Formula & Space group & Case & Method & Remark & Result \\
\hline
monoclinic GaAl$_{4}$As$_{4}$Sb & Cm, no. 8 & - & CAM-B3LYP & - & calculated energy band gap 3.6 eV \\
orthorhombic Ga$_{2}$GeO$_{5}$ (001) & Cmcm, no. 63 & slab thickness = 14.4 Å & HSE06 & - & specific surface energy 1.2 J/m2 \\
trigonal ScInAl$_{2}$N$_{4}$ & P3m1, no. 156 & neutral Al vacancy (site 1 of 4), 48-atom supercell & r2SCAN & doubtful: the result may have an error that comes from the set-up or the analysis & average outward displacement of the defect's nearest neighbors 1.293 Å \\
tetragonal ScMnCo$_{2}$C & P4/mmm, no. 123 & - & HSE06 & - & net magnetic moment μ 1.2 μB per atom \\